Within ωB97M-V//ωB97X-D3(BJ), gas-phase fragmentation of the SbH2F⁻ anion to SbH2⁻ and atomic fluorine (remark: not checked against measurements) is found to have a reaction energy for dissociation at 0 K of 3.35 eV.
Within ωB97M-V//ωB97X-D3(BJ), the gas-phase dissociation HfCpCl3⁺ → HfCl3⁺ + Cp (remark: not checked against measurements) is found to have a reaction energy for dissociation at 0 K of 3.01 eV.
Within ωB97M-V//ωB97X-D3(BJ), the gas-phase dissociation Si(NHMe)⁺ → Si⁺ + NHMe (remark: not checked against measurements) is found to have a reaction energy for dissociation at 0 K of 5.64 eV.
the gas-phase dissociation CH3I⁻ (in loosely held pieces) → CH2I⁻ + H was studied in ωB97M-V//ωB97X-D3(BJ) (remark: not checked against measurements), where its reaction energy for dissociation at 0 K equals 3.89 eV.
Within ωB97M-V//ωB97X-D3(BJ), F⁻ formation from gas-phase NbOF2⁻ by neutral loss of NbOF (remark: not checked against measurements) is found to have a reaction energy for dissociation at 0 K of 4.62 eV.
the breakup of the free ZrCl2(NH2)⁻ ion into separated ZrCl2 and NH2⁻ fragments was studied in ωB97M-V//ωB97X-D3(BJ) (remark: not checked against measurements), where its reaction energy for dissociation at 0 K equals 4.81 eV.
Within ωB97M-V//ωB97X-D3(BJ), the fragmentation pathway [SnH2Br2]⁺ → SnHBr2 + [H]⁺ (gas phase) (remark: not checked against measurements) is found to have a reaction energy for dissociation at 0 K of 6.51 eV.
Within ωB97M-V//ωB97X-D3(BJ), the breakup of the free negative ion Mg(OAc)⁻ into separated Mg and OAc⁻ fragments (remark: not checked against measurements) is found to have a reaction energy for dissociation at 0 K of 1.23 eV.
the gas-phase dissociation AlMeCl2⁻ → AlMeCl + Cl⁻ was studied in ωB97M-V//ωB97X-D3(BJ) (remark: not checked against measurements), where its reaction energy for dissociation at 0 K equals 2.28 eV.
Within ωB97M-V//ωB97X-D3(BJ), ClCO⁻(g, loosely bound complex) → CO(g) + Cl⁻(g) (remark: not checked against measurements) is found to have a reaction energy for dissociation at 0 K of 0.15 eV.
the gas-phase dissociation Ru(EtCp)(dmpd)⁺ → Ru(dmpd)⁺ + EtCp (dmpd: 2,4-dimethylpentadienyl) was studied in ωB97M-V//ωB97X-D3(BJ) (remark: not checked against measurements), where its reaction energy for dissociation at 0 K equals 4.45 eV.
Within ωB97M-V//ωB97X-D3(BJ), the gas-phase dissociation InMe2(GeH3)⁻ → InMe2⁻ + GeH3 (remark: not checked against measurements) is found to have a reaction energy for dissociation at 0 K of 2.09 eV.
Within ωB97M-V//ωB97X-D3(BJ), the fragmentation pathway [OsF4]⁺ → OsF3 + [F]⁺ (gas phase) (remark: not checked against measurements; a ground state's spin is unsure) is found to have a reaction energy for dissociation at 0 K of 10.30 eV.
Within ωB97M-V//ωB97X-D3(BJ), the gas-phase dissociation Mo(O2CH)2⁻ (rearranged) → Mo(O2CH)⁻ + O2CH (remark: not checked against measurements; a ground state's spin is unsure) is found to have a reaction energy for dissociation at 0 K of 5.11 eV.
Within ωB97M-V//ωB97X-D3(BJ), the gas-phase dissociation i-Si4H10⁺ → Si(SiH3)3⁺ + H (remark: not checked against measurements) is found to have a reaction energy for dissociation at 0 K of 1.80 eV.
Within ωB97M-V//ωB97X-D3(BJ), the gas-phase Cl-loss channel [RuCl2(CO)]⁺ → [RuCl(CO)]⁺ + Cl (remark: not checked against measurements; a ground state's spin is unsure) is found to have a reaction energy for dissociation at 0 K of 2.58 eV.
Within ωB97M-V//ωB97X-D3(BJ), the gas-phase O-loss channel [POF2]⁺ → [PF2]⁺ + O (remark: not checked against measurements) is found to have a reaction energy for dissociation at 0 K of 3.78 eV.
the gas-phase dissociation Nb(OEt)5⁺ → Nb(OEt)4⁺ + OEt was studied in ωB97M-V//ωB97X-D3(BJ) (remark: not checked against measurements; a structure keeps a stray imaginary mode), where its reaction energy for dissociation at 0 K equals 0.64 eV.
the gas-phase dissociation TiCl4(SMe2)⁺ (in loosely held pieces) → TiCl4 + Me2S⁺ was studied in ωB97M-V//ωB97X-D3(BJ) (remark: not checked against measurements), where its reaction energy for dissociation at 0 K equals 0.35 eV.
the gas-phase dissociation AlMe(OAc)⁺ → AlMe + OAc⁺ (rearranged) was studied in ωB97M-V//ωB97X-D3(BJ) (remark: not checked against measurements), where its reaction energy for dissociation at 0 K equals 5.90 eV.
Within ωB97M-V//ωB97X-D3(BJ), the gas-phase dissociation ZrCpF⁻ → ZrCp + F⁻ (remark: not checked against measurements; a ground state's spin is unsure) is found to have a reaction energy for dissociation at 0 K of 4.07 eV.
Within ωB97M-V//ωB97X-D3(BJ), the gas-phase dissociation SFCl⁻ → SCl + F⁻ (remark: not checked against measurements) is found to have a reaction energy for dissociation at 0 K of 1.99 eV.
Within ωB97M-V//ωB97X-D3(BJ), F⁺ loss from the rearranged gas-phase CFBr3⁺ ion to give CBr3 (remark: not checked against measurements) is found to have a reaction energy for dissociation at 0 K of 11.62 eV.
the gas-phase dissociation Ru(Me-amd)2⁺ → Ru(Me-amd)⁺ + Me-amd (Me-amd: N,N'-dimethylacetamidinato) was studied in ωB97M-V//ωB97X-D3(BJ) (remark: not checked against measurements; a ground state's spin is unsure), where its reaction energy for dissociation at 0 K equals 3.96 eV.